Calculated properties

According to r²SCAN+U, BaNi(PO4)2 (P-3) (at a temperature of 300 K) has a cubic forces at classical thermal displacements percent of harmonic of 14, a four phonon percent of heat carrying phonons scattering of 9 and a tunnelling percent of conductivity of 6.